crystal  symmetry  method  magnetization M [μB/atom]
Ag4Bi2O5  #52  r2SCAN  0.00